Ni₃CoSiGe (space group P3m1, no. 156) by MACE-MPA-0 (machine-learned potential) → cell volume per atom 11.3 Å^3/atom
CS2 (space group Cmce), at 0.5 GPa by DD-r2SCANH → calculated E_g^dir 5.368 eV
Co₅RuW₂ (space group Amm2, no. 38) by r2SCAN+rVV10 → average DOS within approximately ±0.2 eV of the Fermi level 0.848 states/eV per atom
GaHgSe₂ (space group I4/mcm, no. 140) by SCAN → average DOS within approximately ±0.2 eV of the Fermi level 0.455 states/eV per atom
Ba₂KO₆Br (space group R3̄, no. 148) by HSE06+BSE → binding energy E_b of the lowest-energy direct exciton 1.657 eV
Cs6BiSbSe6 (space group R3m), on the lattice of Cs6BiSbTe6 by HSE06 → calculated energy band gap 2.51 eV
Ba2BiTaO6 (space group C2/m), +0.75% uniaxial strain along [001] by GW (G0W0 from HSE06) → photon energy at which the absorption coefficient reaches 10 μm⁻¹ 4.475 eV, optical reflectivity at a wavelength of 589 nm 14.39 %, 589 nm refractive index 2.223, extinction coefficient at 589 nm 0.000, 193 nm refractive index 2.802, extinction coefficient at 193 nm 1.280
Li₂IrMg (space group I4/mmm, no. 139) by mBEEF → cell volume per atom 14.0 Å^3/atom
SnVO₄ (space group I4₁md, no. 109), 90° spin-spiral state by PBEsol → average DOS within approximately ±0.4 eV of the Fermi level 0.409 states/eV per atom, largest local spin magnetic moment μ_spin 0.904 Bohr magnetons, total energy difference ΔE relative to the FM-initialised state 47.19 meV per V atom
CuRh₄Mo (space group I422, no. 97) by PET-OMat-S (machine-learned potential) → cell volume per atom 14.6 Å^3/atom
NiUSb₂ (space group P4/nmm, no. 129) by AM05 (remark: not the ground state; doubtful: it includes the strain energy of another functional's geometry) → formation enthalpy -0.31 eV per atom
ZrMgN₂ (space group I4₁/amd, no. 141) by r2SCAN → elastic stiffness constant C13 119.5 GPa, elastic stiffness constant C33 265.1 GPa, elastic stiffness constant C44 161.1 GPa, Voigt-Reuss-Hill Poisson ratio ν_VRH 0.210, longitudinal acoustic velocity (polycrystalline average) 8.653 km s⁻¹, S-wave velocity of the polycrystalline material 5.244 km s⁻¹
Bi₈Te₃ (space group R3̄m, no. 166), -1% equibiaxial strain in (0001) by r2SCAN → strain along the (0001) plane normal 1.536 %
ErKO₂ (space group R3̄m, no. 166) by PBEsol → magnetic moment per atom 0.75 Bohr magnetons per atom
In₅LiS₄Se₄ (space group P4̄2m, no. 111), +2% axial strain in the [110] direction by r2SCAN → cell volume per atom 27.1 Å^3/atom
Sn₃VSe₈ (space group P3̄m1, no. 164) by vdW-DF-cx → magnetic moment per atom 0.10 Bohr magnetons per atom
B2 AlIr (space group Pm3̄m, no. 221), +1.5% axial strain in the [001] direction by r2SCAN → cell volume per atom 13.5 Å^3/atom
Fe6Cu3PdNi2 (space group P4/mmm), -2.25% biaxial strain in the (001) plane by PBEsol → average DOS within approximately ±0.4 eV of the Fermi level 0.833 states/eV per atom, electron spin polarization in an energy window around E_F -42.89 %, largest local spin magnetic moment μ_spin 2.628 Bohr magnetons, E(ε) − E(0) 9.802 meV per atom, ⟨σ_∥⟩ (tension positive) -5.803 GPa
Bi₂ZnBa (space group I4/mmm, no. 139) by HSE06 → average DOS within approximately ±0.2 eV of the Fermi level 0.097 states/eV per atom
AlCu₄Pt₂ (space group R3m, no. 160) by PBEsol → ρ 12.19 g/cm3, average nearest-neighbour interatomic distance 2.531 Å, unit-cell edge length a 2.702 Å, unit-cell edge length c 43.40 Å, average of the 12 shortest interatomic distances from the Pt site 2.728 Å
Cu₂LiMg₃ (space group P4/mmm, no. 123) by r2SCAN → ρ 3.438 g/cm3, average nearest-neighbour interatomic distance 2.748 Å, unit-cell edge length a 3.145 Å, average of the 14 shortest interatomic distances from the Cu site 2.916 Å
In6CN2 (space group C2/m) by vdW-DF3-opt1 → cell volume per atom 17.3 Å^3/atom
GaIn₂Se₂S (space group P3m1, no. 156) by rev-vdW-DF2 → hole eff. mass (directional harmonic avg.) 0.124 m_0
Ba2Ca2Cu4BiSb3 (space group Cm) by PET-MAD-S 1.6 (machine-learned potential) → formation enthalpy -0.78 eV per atom